{"formula": "IrF6 + Ga(CH3)3 → Ir(CH3)F5 + Ga(CH3)2F (gas-phase ligand exchange)", "xc": "ωB97X-D3(BJ)", "ΔS_r(T = 298 K, P = 1 bar) [J/(mol K)]": 36.9, "ΔZPE of reaction [kJ/mol]": 1.1}
{"formula": "gas-phase protolysis Mo(CH2CHCH2)Cp(CO)2 + (CH3)3CNH2 → Mo((CH3)3CNH)Cp(CO)2 + CH3CHCH2", "xc": "ωB97X-D3(BJ)", "ΔS_r(T = 298 K, P = 1 bar) [J/(mol K)]": 15.8, "ΔZPE of reaction [kJ/mol]": -5.6}
{"formula": "the gas-phase addition RuO4 + SiCl(CH3)3 → RuO3(Si(CH3)3(O))Cl", "xc": "ωB97X-D3(BJ)", "remark": "a species has a lower, rearranged form; a ground state's spin is unsure", "ΔS_r(T = 298 K, P = 1 bar) [J/(mol K)]": -145.7, "ΔZPE of reaction [kJ/mol]": 3.7}
{"formula": "gas-phase ligand exchange Cu(P(CH3)3)Cp + AlH3 → CuH(P(CH3)3) + AlH2Cp", "xc": "ωB97X-D3(BJ)", "ΔS_r(T = 298 K, P = 1 bar) [J/(mol K)]": 20.0}
{"formula": "gas-phase silylation Ir(acac)3 + SiH4 → Ir(SiH3)(acac)2 + Hacac", "case": "Hacac: acetylacetone (enol), acac: acetylacetonate", "xc": "ωB97X-D3(BJ)", "ΔS_r(T = 298 K, P = 1 bar) [J/(mol K)]": 67.0, "ΔZPE of reaction [kJ/mol]": 7.5}
{"formula": "Sn(N(CH3)2)4 + CH3 → Sn(CH3NCH2)(N(CH3)2)3 + CH4 (gas-phase abstraction)", "xc": "ωB97X-D3(BJ)", "ΔS_r(T = 298 K, P = 1 bar) [J/(mol K)]": 15.8, "ΔZPE of reaction [kJ/mol]": 3.6}
{"formula": "gas-phase ligand exchange Mo((CH3)3CN)2Cl2 + Si2H6 → MoH((CH3)3CN)2Cl + SiH3SiH2Cl", "xc": "ωB97X-D3(BJ)", "ΔS_r(T = 298 K, P = 1 bar) [J/(mol K)]": 24.3, "ΔZPE of reaction [kJ/mol]": 0.9}
{"formula": "gas-phase proton-transfer reaction SiBr3OH + H2O → SiBr2(OH)2 + HBr", "xc": "ωB97X-D3(BJ)", "ΔS_r(T = 298 K, P = 1 bar) [J/(mol K)]": -1.0, "ΔZPE of reaction [kJ/mol]": -5.7}
{"formula": "gas-phase abstraction from Ga(C2H5)3 by atomic chlorine to form Ga(CH3CH)(C2H5)2 and HCl", "xc": "ωB97X-D3(BJ)", "ΔS_r(T = 298 K, P = 1 bar) [J/(mol K)]": 32.4, "ΔZPE of reaction [kJ/mol]": -15.6}
{"formula": "gas-phase reaction Al(CH3)3 + SiCl(OSiH3)3 → Al(CH3)2Cl + Si(CH3)(OSiH3)3", "case": "second reactant: a molecular model of a chloride; surface modeled: silica", "xc": "ωB97X-D3(BJ)", "ΔS_r(T = 298 K, P = 1 bar) [J/(mol K)]": -13.3}
{"formula": "gas-phase abstraction from SiH(CH3)3 by atomic chlorine to form SiH(CH2)(CH3)2 and HCl", "xc": "ωB97X-D3(BJ)", "ΔS_r(T = 298 K, P = 1 bar) [J/(mol K)]": 40.0, "ΔZPE of reaction [kJ/mol]": -18.4}
{"formula": "gas-phase metathesis reaction between Ta(N(CH3)2)5 and SiH2Cl2 yielding Ta(N(CH3)2)4Cl plus SiH2ClN(CH3)2", "xc": "ωB97X-D3(BJ)", "ΔS_r(T = 298 K, P = 1 bar) [J/(mol K)]": 44.3, "ΔZPE of reaction [kJ/mol]": -0.4}
{"formula": "the gas-phase insertion SiHCl3 + GeH2 → GeH2ClSiHCl2", "xc": "ωB97X-D3(BJ)", "ΔS_r(T = 298 K, P = 1 bar) [J/(mol K)]": -139.5, "ΔZPE of reaction [kJ/mol]": 13.3}
{"formula": "PtHF5 + BH3 → PtH2F4 + BH2F (gas-phase ligand exchange)", "xc": "ωB97X-D3(BJ)", "remark": "a species has a lower, rearranged form", "ΔS_r(T = 298 K, P = 1 bar) [J/(mol K)]": 14.5, "ΔZPE of reaction [kJ/mol]": 8.1}
{"formula": "gas-phase protolysis SiH(CH3)3 + CH3C(O)OH → Si(CH3)3(OC(CH3)(O)) + H2", "xc": "ωB97X-D3(BJ)", "ΔS_r(T = 298 K, P = 1 bar) [J/(mol K)]": -44.9, "ΔZPE of reaction [kJ/mol]": -19.9}
{"formula": "the gas-phase protolysis Mo((CH3)3CN)2Cl2 + HI → Mo((CH3)3CN)2ClI + HCl", "xc": "ωB97X-D3(BJ)", "ΔS_r(T = 298 K, P = 1 bar) [J/(mol K)]": -0.8, "ΔZPE of reaction [kJ/mol]": 2.4}